r²SCAN-D4//ωB97X-D3(BJ) gives the gas-phase insertion SiH3N(CH3)2 + SiHCl → CH3N(CH3)SiH2SiH2Cl a 298 K reaction enthalpy of -203.8 kJ/mol.
PBE0-D3(BJ)//ωB97X-D3(BJ) predicts that the gas-phase abstraction Ir(cod)Cp + OH → Ir(cyclo[CH2CH2CHCHCH2CHCHCH])Cp + H2O (cod: 1,5-cyclooctadiene) (remark: the same calculation in ωB97M-V missed its lab check on transition metals' reaction enthalpies) has a 298 K reaction enthalpy of -109.9 kJ/mol.